[HSE06 hybrid DFT] (110) Cd2Mn3O8 surface [No. 12], 15.1 Å thick (remark: not the ground state): largest spin moment on one atom = 2.787 μB